| Crystal | Method | Electron capture barrier [eV] |
|---|---|---|
| Sr center in 10-nm-thick Ga20In16N36 | HSE06 configuration-coordinate curves, with band edges from PBE+U shifted to HSE06 | 0.151 |
| sodium–oxygen complex in 25 nm thick Al9Ga10In17N36 | HSE06 configuration-coordinate curves | 0.110 |